With phonons at Γ and the response to a field (r²SCAN+rVV10), we obtain for BaSrMgP2 (barium strontium magnesium phosphide) (space group Cmc21, orthorhombic) (temperature: 900, bands: hse06, carriers: electrons, doping: 19) a DC dielectric constant specified in the AMSET settings of 14.8 and an effective PO phonon energy ħω_PO of 32 meV.

Calculations on Li2CdSnS4 (space group Pmn21) with phonons at Γ and the response to a field (r²SCAN+rVV10) yield a DC dielectric constant specified in the AMSET settings of 7.4 and an effective PO phonon energy ħω_PO of 37 meV.

With phonons at Γ and the response to a field (r²SCAN+rVV10), we obtain for orthorhombic InS a DC dielectric constant specified in the AMSET settings of 15.4 and an effective PO phonon energy ħω_PO of 33 meV.

With phonons at Γ and the response to a field (r²SCAN), we obtain for Ba3AlP3 (barium aluminum phosphide) (space group Cmce, orthorhombic) a DC dielectric constant specified in the AMSET settings of 20.2 and an effective PO phonon energy ħω_PO of 27 meV.